When Lu3LaN2Se2F2 (space group No. 8) (+1% (010) biaxial strain) is calculated with r2SCAN, the static dielectric constant is 15.0.
When Ca5Se4Te (space group I4/m) (-2% biaxial strain in the (001) plane) is calculated with r2SCAN, the static dielectric constant is 11.3.
When MgIn2SnO6 (space group R3) (+0.5% uniaxial strain along [1-100]) is calculated with PBEsol, the static dielectric constant is 12.1.
We ran r2SCAN on Al4SrO7 (space group No. 15) (uniaxial strain ∥ [010]: +2%) and found that its static dielectric constant is 7.4.
We ran r2SCAN+D3(BJ) on CaSrBaB2O6 (space group No. 8) and found that its static dielectric constant is 11.5.
When Al5InN4As2 (space group No. 146) (+0.8% (0001) biaxial strain) is calculated with r2SCAN, the static dielectric constant is 12.0.
When GaAlB2P4 (space group Amm2) is calculated with PBEsol (remark: doubtful), the static dielectric constant is 11.8.
We ran r2SCAN on PbSrTeO6 (space group No. 149) ([0001], [11-20] shear strain component = +3%) and found that its static dielectric constant is 10.3.
We ran PBEsol on SrMg2P2 (space group I4/mmm) (remark: doubtful) and found that its static dielectric constant is 34.2.
We ran r2SCAN on AlGa2In2As5 (space group No. 44) (remark: doubtful) and found that its static dielectric constant is 13.7.
When Al2Ga2P3Sb (space group No. 8) is calculated with PBEsol (remark: doubtful), the static dielectric constant is 12.9.
We ran PBEsol on AgScSe2 (space group No. 160) (under uniaxial strain of +3% in the [0001] direction, other dimensions fixed) (remark: doubtful) and found that its static dielectric constant is 20.8.
When Li2BeZnSb2 (space group P-4m2) is calculated with PBEsol (remark: doubtful), the static dielectric constant is 16.8.
We ran PBEsol on Al4InP3As2 (space group No. 44) and found that its static dielectric constant is 11.5.
We ran PBEsol on MgZrTiO5 (space group Cmc21) (at 4 GPa) and found that its static dielectric constant is 19.3.
We ran r2SCAN on 3C-SiC ([110], [001] shear strain component = +2.25%) and found that its static dielectric constant is 9.8. Measurements on unstrained SiC (3C, F-43m) find a static permittivity of 9.7 (298 K).